Computed values

With HSE06, we obtain for perovskite ScVO3 a computed bandgap of 2.7 eV.